Calculated properties

[BEEF-vdW] Li₃ClI₂(100) surface in Imm2, 4.3 Å film (remark: doubtful: it includes the strain energy of another functional's geometry): surface energy = 0.15 J/m2
[rev-vdW-DF2] HfTi₂Ga₂(100) surface in P4/mbm, 10.8 Å film (remark: doubtful: it includes the strain energy of another functional's geometry): surface energy = 2.24 J/m2
[PBEsol] Ta₂Mo₃(110) surface in P4/mmm, 4.5 Å film: surface energy = 3.06 J/m2
[N12] BaMgAg in I4/mmm, (100) surface, 4.7 Å film: surface energy = 0.56 J/m2
[r2SCAN] La₃Pd₂NiSn₃(10-10) surface in P-62m, 19.7 Å film: surface energy = 1.10 J/m2
[r2SCAN] RbNa₂SbO₄(100) surface in I-42m, 5.9 Å film: surface energy = 0.50 J/m2
[HSE06] Ta₃WMo(010) surface in C2/m, 4.5 Å film (remark: doubtful: it includes the strain energy of another functional's geometry): surface energy = 3.04 J/m2
[SevenNet-l3i5 (machine-learned potential)] Fe₃Si₄(001) surface in C2/m, 13.3 Å film: surface energy = 2.22 J/m2
[HSE06] YRh2Zn4 in P42/mnm, (100) surface, 11.0 Å film (remark: doubtful: it includes the strain energy of another functional's geometry): surface energy = 1.51 J/m2
[WC] SrCaNi₃(11-20) surface in P3m1, 6.0 Å film (remark: doubtful: it includes the strain energy of another functional's geometry): surface energy = 1.32 J/m2
[PBEsol] WRu₂(001) surface in I4₁/amd, 17.6 Å film: surface energy = 3.57 J/m2
[HSE06] Ag₂HgGeS₂Se₂(110) surface in Fmm2, 8.6 Å film: surface energy = 0.44 J/m2
[HSE12s] RhPdZnAl in P4mm, (110) surface, 10.7 Å film (remark: doubtful: it includes the strain energy of another functional's geometry): surface energy = 1.64 J/m2
[r2SCAN] Ta3W2Mo in P4/mmm, (110) surface, 9.1 Å film: surface energy = 2.97 J/m2
[HSE06] NaHgSe(010) surface in C2/m, 13.4 Å film: surface energy = 0.19 J/m2
[r2SCAN+rVV10] beta-SrCN2 in R-3m, (11-20) surface, 5.9 Å film: surface energy = 0.77 J/m2
[PBEsol] Rb₂OsCl₄Br₂(101) surface in I4/mmm, 11.6 Å film: surface energy = 0.08 J/m2
[PET-OMat-S (machine-learned potential)] Ba₂Pb(001) surface in Pnma, 15.9 Å film: surface energy = 0.51 J/m2
[HISS+SOC] CdTe in Pbca, (010) surface, 13.8 Å film (remark: doubtful: it includes the strain energy of another functional's geometry): surface energy = 0.18 J/m2
[r2SCAN] Na₄SnSe₄(001) surface in P-42₁c, 10.9 Å film: surface energy = 0.36 J/m2
[PBEsol] Al₅NP₃As(010) surface in Imm2, 7.5 Å film: surface energy = 0.89 J/m2
[PET-MAD-S 1.6 (machine-learned potential)] CaScPt2Al in I-4m2, (100) surface, 6.2 Å film: surface energy = 1.29 J/m2
[optB86b-vdW] V₂Al₃(110) surface in P4/m, 8.5 Å film (remark: doubtful: it includes the strain energy of another functional's geometry): surface energy = 2.33 J/m2
[r2SCAN+rVV10] TaNi₃(0001) surface in R-3m, 19.2 Å film: surface energy = 2.72 J/m2
[PET-OMat-S (machine-learned potential)] Co3Ni2Ag in P-6m2, (11-20) surface, 3.8 Å film: surface energy = 1.93 J/m2
[r2SCAN+rVV10] ScNi₂P₂(100) surface in I4/mmm, 3.7 Å film: surface energy = 1.91 J/m2
[HISS] BaPdInSn₂(100) surface in I4mm, 9.7 Å film (remark: doubtful: it includes the strain energy of another functional's geometry): surface energy = 0.69 J/m2
[MS0] In₂Te(010) surface in Cmcm, 12.9 Å film (remark: doubtful: it includes the strain energy of another functional's geometry): surface energy = 0.32 J/m2
[EAM (force field)] D024 ZrPt3 in P63/mmc, (0001) surface, 20.8 Å film: surface energy = 1.77 J/m2
[r2SCAN] BaLa2Se3 in P-3m1, (10-10) surface, 15.0 Å film: surface energy = 1.10 J/m2
[HSE06] Pt₄Si(100) surface in P4/nmm, 3.9 Å film (remark: doubtful: it includes the strain energy of another functional's geometry): surface energy = 1.83 J/m2
[PBEsol] AgCu₃(110) surface in P4/mmm, 9.5 Å film: surface energy = 1.45 J/m2